Relaxed structures from a DFT study of these cases:
- bulk wurtzite Al0.67Sc0.33N; ordered alloy with zigzag chains of the rarer cation, stress-free
- bulk bcc Mo; stress-free
- a shorted capacitor of wurtzite Al0.67Sc0.33N (0001) between Mo(110) electrodes; 8 cation planes thick, ordered alloy with zigzag chains of the rarer cation, bcc Mo strained to fit the film, abrupt single-domain model

They can include metastable forms, forms that only their symmetry keeps from distorting, and reference structures, such as a clean host or a free molecule. Many lattices were held, and may come from another functional. Learned potentials proposed many of the starting structures, and made any amorphous part.

A periodic stack of film and electrode (48 Al, 60 Mo, 63 N, 9 O and 24 Sc atoms), relaxed in r2SCAN+rVV10 with its third lattice vector free:
204
Lattice="5.6364 0 0 -2.8182 14.7152 0 -1.0275 -7.2786 31.5321" pbc="T T T"
Al -0.056 6.536 0.009
N 2.892 1.809 1.802
N 0.035 3.086 1.827
N 3.02 11.645 1.809
N 0.174 12.853 1.789
N 0.075 6.64 1.881
N 2.885 7.962 1.857
N 5.472 0.014 2.051
N 2.601 4.866 2.09
N -0.121 9.771 2.053
Sc 1.953 -0.048 2.238
Sc -0.94 4.885 2.34
Sc 1.991 9.811 2.266
Al -0.959 8.098 2.435
Al 1.918 13.024 2.438
Al 4.645 1.666 2.47
Al 1.81 3.191 2.465
Al 1.834 6.556 2.488
Al -0.879 11.462 2.456
N 4.581 1.765 4.333
N 1.751 3.069 4.334
N -1.034 8.001 4.319
N -0.995 11.57 4.325
N 1.818 12.909 4.31
N 2.041 -0.037 4.441
N 1.777 6.662 4.36
N -0.821 4.874 4.516
N 2.051 9.798 4.465
Sc -0.038 -0.014 4.787
Sc 2.726 4.865 4.824
Sc -0.035 9.773 4.787
Al 2.808 1.632 4.919
Al -0.018 3.2 4.937
Al -0.011 6.554 4.919
Al 2.828 8.118 4.907
Al 2.854 11.463 4.909
Al 0.035 13.024 4.906
N 2.894 1.738 6.803
N 0.072 3.097 6.813
N 0.063 6.655 6.797
N 2.891 8.017 6.791
N -2.727 11.57 6.791
N 0.095 12.926 6.788
N -0.13 -0.021 6.967
N 2.659 4.875 7.001
N -0.139 9.784 6.982
Sc 1.938 -0.031 7.343
Sc -0.887 4.878 7.318
Sc 1.943 9.793 7.314
Al 4.693 -1.692 7.38
Al 4.68 1.641 7.396
Al 1.856 3.187 7.398
Al 1.847 6.568 7.375
Al -0.965 8.107 7.383
Al -0.943 11.472 7.37
N 4.606 -1.789 9.264
N -1.021 1.739 9.28
N 1.793 3.085 9.277
N 1.763 6.674 9.25
N -1.052 8 9.265
N -1.031 11.583 9.25
N 2.019 -0.02 9.527
N -0.802 4.871 9.503
N 2.007 9.793 9.497
Sc -0.072 -0.029 9.833
Sc 2.721 4.894 9.757
Sc -0.105 9.789 9.763
Al 2.834 -1.714 9.882
Al 2.847 1.667 9.899
Al 0.022 3.181 9.884
Al 0.002 6.572 9.878
Al 2.811 8.088 9.87
Al -2.804 11.487 9.855
N 2.88 7.975 11.748
N -2.725 11.588 11.726
N 2.916 -1.822 11.761
N 2.958 1.779 11.784
N 0.125 3.078 11.764
N 0.076 6.682 11.76
N 2.637 4.906 11.901
N -0.203 9.797 11.931
N -0.13 -0.043 12.028
Sc 1.916 9.787 12.137
Sc 1.993 -0.017 12.241
Sc -0.903 4.876 12.173
Al -0.987 8.109 12.344
Al 4.684 -1.737 12.373
Al -0.906 1.664 12.401
Al 1.901 3.227 12.366
Al 1.84 6.556 12.392
Al -0.978 11.479 12.37
N 1.879 3.135 14.248
N -1.069 8.01 14.226
N 1.988 9.775 14.225
N 1.751 -3.117 14.274
N 4.61 -1.87 14.253
N -0.916 1.759 14.298
N -0.824 4.865 14.278
N 1.748 6.664 14.322
N 2.105 -0.024 14.406
Sc -0.002 -0.09 14.662
Sc -0.056 9.781 14.694
Al -0.045 -3.356 14.806
Al 2.859 -1.706 14.846
Al 2.904 1.657 14.831
Al 0.078 3.289 14.773
Al -0.09 6.517 14.783
Al 2.788 8.178 14.778
Sc 2.8 4.904 14.865
O 3.194 1.827 16.573
O 0.295 3.35 16.556
O -0.268 6.516 16.577
O -2.831 8.351 16.583
O -0.119 -3.516 16.656
O 3.016 -1.945 16.698
O -0.29 -0.32 16.708
O -0.313 9.995 16.697
O 2.589 5.282 16.935
Sc -0.511 1.71 17.482
Al -2.013 9.707 17.48
Sc 1.022 -1.818 17.571
Sc 1.45 7.158 17.551
Al 3.621 -3.625 17.68
Al -1.428 5.862 17.81
Al 4.024 -0.913 17.924
Al 1.182 4.2 17.882
Al 2.425 1.585 18.129
Mo 4.513 -4.573 20.035
Mo 1.629 -4.498 20.012
Mo -0.316 -2.068 20.037
Mo 0.664 0.34 20.017
Mo -0.203 5.315 20.012
Mo -2.102 7.766 20.011
Mo 2.582 -2.152 20.078
Mo 3.496 0.39 20.076
Mo -1.261 2.898 20.065
Mo 1.559 2.86 20.112
Mo 2.554 5.396 20.078
Mo 0.627 7.817 20.16
Mo 1.594 -0.834 22.244
Mo -0.289 1.614 22.231
Mo -2.136 4.076 22.235
Mo 0.716 -3.303 22.288
Mo 3.505 -3.278 22.265
Mo -1.185 -0.851 22.265
Mo 2.535 1.613 22.286
Mo 0.658 4.088 22.263
Mo -1.215 6.548 22.278
Mo 1.641 6.526 22.257
Mo -3.044 9.003 22.274
Mo -0.218 8.98 22.271
Mo -1.212 2.852 24.45
Mo 1.647 -4.497 24.509
Mo 4.467 -4.51 24.519
Mo -0.24 -2.052 24.506
Mo 2.598 -2.045 24.493
Mo 0.664 0.385 24.47
Mo 3.491 0.392 24.463
Mo 1.589 2.844 24.461
Mo -0.271 5.306 24.488
Mo 2.525 5.307 24.468
Mo -2.116 7.769 24.477
Mo 0.689 7.768 24.507
Mo 2.511 1.629 26.639
Mo -2.226 4.09 26.643
Mo 2.587 -5.74 26.738
Mo -1.142 -0.814 26.734
Mo 1.688 -0.827 26.701
Mo -0.301 1.62 26.671
Mo 0.607 4.071 26.747
Mo -1.25 6.503 26.708
Mo 1.598 6.525 26.694
Mo -0.207 -5.729 26.758
Mo 0.76 -3.261 26.752
Mo 3.574 -3.291 26.756
Mo 0.802 0.337 28.831
Mo -1.575 3.05 28.756
Mo 0.597 7.853 28.81
Mo -0.965 -4.598 28.926
Mo 2.847 -2.097 28.881
Mo -0.224 -1.987 28.942
Mo -0.304 5.29 28.886
Mo -2.161 7.563 28.948
Mo 1.68 -4.469 28.977
Mo -2.126 0.569 28.966
Mo 1.257 2.642 29.042
Mo 2.318 5.287 29.025
N 3.38 -5.422 30.629
N -1.94 4.35 30.609
N 0.512 -4.275 30.798
N 0.66 -0.63 30.825
N 0.867 5.645 30.785
N -2.059 0.71 31.028
N 3.668 -2.361 31.201
N 1.093 2.547 31.277
N -1.858 7.393 31.304
Sc 4.53 -7.212 31.389
Sc 1.578 -2.435 31.428
Sc -1.015 2.476 31.375
Al 1.677 -5.635 31.476
Al -1.206 -4.036 31.518
Al 1.79 0.803 31.5
Al 1.902 4.206 31.495
Al -0.952 5.77 31.465

A periodic stack of film and electrode (48 Al, 60 Mo, 63 N, 9 O and 24 Sc atoms), relaxed in r2SCAN+rVV10 with its third lattice vector free:
204
Lattice="5.6364 0 0 -2.8182 14.7152 0 -1.8373 -0.0913 31.7255" pbc="T T T"
Al -0.026 3.205 0.029
O -0.814 4.847 0.02
Al -0.115 6.512 0.035
Al 2.577 11.43 0.03
Al -0.254 13.041 0.024
N 2.804 1.75 1.815
N 2.763 7.985 1.802
N 0.004 3.042 1.871
N 2.541 4.878 1.934
N -0.046 6.684 1.875
N -0.347 9.797 1.878
N 2.674 11.547 1.872
N -0.133 12.922 1.869
N 2.485 14.639 1.884
Sc 1.728 0.007 2.343
Sc -1.024 4.854 2.33
Sc 1.713 9.741 2.335
Al 4.57 1.599 2.422
Al 1.782 3.21 2.432
Al 1.748 6.53 2.431
Al -1.105 8.134 2.425
Al -1.152 11.435 2.428
Al 1.667 13.022 2.449
N 4.488 1.72 4.306
N 1.683 3.098 4.312
N 1.663 6.647 4.31
N -1.172 8.02 4.308
N -1.195 11.543 4.31
N 1.624 12.914 4.323
N -0.929 4.866 4.505
N 1.843 9.77 4.499
N -0.964 14.692 4.505
Al 2.702 1.646 4.922
Al -0.108 3.181 4.906
Sc 2.626 4.875 4.86
Al -0.126 6.557 4.903
Al 2.681 8.101 4.922
Sc -0.229 9.784 4.894
Al 2.658 11.452 4.913
Al -0.16 13.002 4.913
Sc -3.038 14.67 4.897
N 2.779 1.752 6.8
N -0.038 3.08 6.791
N -0.053 6.659 6.788
N 2.763 7.998 6.801
N 2.752 11.555 6.797
N -0.067 12.898 6.795
N 2.539 4.874 7.004
N -0.294 9.78 7.031
N -3.107 14.677 7.027
Sc -1.002 4.867 7.319
Sc 1.802 9.774 7.345
Sc -1.007 14.689 7.333
Al 4.548 1.656 7.425
Al 1.733 3.189 7.417
Al 1.722 6.554 7.412
Al -1.099 8.086 7.42
Al -1.109 11.468 7.423
Al 1.71 12.992 7.418
N 4.468 1.754 9.299
N 1.651 3.09 9.297
N 1.64 6.65 9.287
N -1.179 7.984 9.294
N -1.181 11.569 9.299
N 1.636 12.896 9.29
N 1.887 -0.026 9.471
N -0.936 4.866 9.473
N 1.878 9.775 9.496
Sc 2.613 4.874 9.821
Sc -0.223 9.774 9.808
Sc -3.023 14.681 9.805
Al 2.691 1.648 9.912
Al -0.127 3.192 9.913
Al -0.134 6.544 9.904
Al 2.681 8.085 9.905
Al 2.679 11.465 9.907
Al -0.135 13.011 9.907
N 2.764 1.744 11.791
N -0.056 3.091 11.792
N -0.064 6.644 11.779
N 2.751 7.981 11.778
N -2.88 11.572 11.779
N -0.057 12.917 11.782
N -0.279 -0.029 11.953
N 2.525 4.874 11.986
N -0.303 9.771 11.967
Sc 1.794 -0.027 12.339
Sc -1.021 4.868 12.33
Sc 1.802 9.777 12.275
Al 4.546 1.639 12.401
Al 1.723 3.187 12.402
Al 1.705 6.553 12.408
Al -1.111 8.08 12.388
Al -1.098 11.469 12.374
Al 1.723 13.019 12.393
N -1.165 11.573 14.242
N -1.16 1.729 14.28
N 1.652 3.083 14.277
N 1.608 6.666 14.29
N -1.2 7.973 14.264
N 1.652 12.923 14.271
N 1.89 9.781 14.415
N 1.876 -0.022 14.515
N -0.944 4.862 14.485
Sc -0.209 9.769 14.724
Sc 2.588 4.881 14.795
Al -2.942 11.46 14.844
Sc -0.208 -0.036 14.873
Al 2.705 1.661 14.908
Al -0.126 3.181 14.893
Al -0.167 6.554 14.919
Al 2.667 8.103 14.88
Al -0.129 12.994 14.888
N -2.845 11.555 16.712
N 2.818 1.785 16.795
N -0.039 3.066 16.76
N -0.128 6.67 16.821
N 2.726 8.001 16.776
N -0.281 9.761 16.825
N -0.037 12.869 16.761
N 2.448 4.889 16.908
N -3.086 14.665 17.058
Sc 1.861 -0.037 17.33
Sc -1.075 4.836 17.348
Sc 1.79 9.808 17.29
Al -1.043 1.646 17.449
Al 1.73 3.208 17.397
Al 1.665 6.554 17.382
Al -1.134 8.172 17.4
Al -1.066 11.39 17.36
Al 1.746 12.965 17.401
Mo -3.152 14.634 19.674
Mo 1.705 4.863 19.794
Mo 3.433 2.384 19.946
Mo 0.613 2.471 19.927
Mo -0.201 7.215 19.912
Mo 2.602 7.392 19.935
Mo -2.123 9.827 20.014
Mo 0.585 9.807 19.975
Mo 1.564 12.205 20.032
Mo -1.269 12.268 20.029
Mo -1.19 4.827 20.113
Mo -0.315 14.654 20.091
Mo -1.221 1.196 22.099
Mo 1.54 1.166 22.102
Mo -0.253 3.634 22.12
Mo 2.506 3.638 22.115
Mo -2.166 6.104 22.125
Mo 0.692 6.103 22.11
Mo -1.206 8.547 22.148
Mo 1.601 8.548 22.119
Mo -3.107 10.979 22.168
Mo -0.282 10.994 22.178
Mo -2.202 13.456 22.161
Mo 0.673 13.463 22.155
Mo 0.641 2.417 24.346
Mo 3.469 2.411 24.333
Mo 1.593 4.868 24.344
Mo -0.292 -0.042 24.37
Mo 2.531 -0.036 24.364
Mo -1.229 4.873 24.353
Mo -0.271 7.314 24.363
Mo 2.526 7.323 24.368
Mo -2.162 9.764 24.383
Mo 0.662 9.768 24.395
Mo -1.218 12.226 24.388
Mo 1.593 12.219 24.386
Mo -1.191 1.189 26.594
Mo 1.577 1.203 26.567
Mo -0.31 3.625 26.586
Mo 2.504 3.619 26.558
Mo -2.149 6.098 26.59
Mo 0.657 6.117 26.592
Mo -1.237 8.529 26.612
Mo 1.574 8.529 26.64
Mo -3.091 11.029 26.613
Mo -0.236 11.008 26.633
Mo -2.168 13.445 26.609
Mo 0.665 13.449 26.613
Mo 2.517 -0.002 28.61
Mo 1.603 4.885 28.633
Mo -2.112 9.794 28.602
Mo -1.325 4.849 28.682
Mo -0.225 -0.045 28.786
Mo 3.389 2.403 28.756
Mo 0.547 2.522 28.816
Mo -0.275 7.246 28.843
Mo 0.638 9.726 28.835
Mo -3.908 12.169 28.804
Mo -3.099 7.373 28.947
Mo -1.084 12.231 28.86
O 2.727 1.721 31.3
O -0.103 2.948 31.282
Sc 0.868 4.813 31.299
O -0.241 6.634 31.283
O -3.029 7.768 31.266
Sc -2.063 9.709 31.288
O -3.192 11.608 31.327
O -0.398 12.644 31.266
Sc 0.764 14.518 31.322
O 0.048 -0.088 31.599
O 0.083 9.671 31.594
Al 0.935 1.527 31.677
Al 0.849 8.017 31.661
